{"formula": "orthorhombic Mn5Co6Ge", "sg": "Immm", "xc": "DFT-r2SCAN", "ρ [g cm⁻³]": 8.45, "energy relative to the most stable decomposition products [meV/atom]": 46, "cohesive energy of the solid [eV per atom]": 4.20, "N(EF) [per eV per atom]": 0.53}
{"formula": "cubic LiCa4B3N6", "sg": "Im-3m", "xc": "DFT-r2SCAN", "incompressibility [GPa]": 92}